DFT results

Compound	Space group	System	Theory	WF [eV]
(110)-oriented CuPd8 surface	#139	11.5-Å-thick slab	HSE06	5.14
MgRhSi2	Cmcm	(010) surface, 17.9 Å film	HSE12s	3.54
(100)-oriented Mo2V7 surface	#12	17.9-Å-thick slab	PBEsol	3.93
(010)-oriented Pd2Ta surface	#71	7.7-Å-thick slab	r²SCAN+SOC	4.50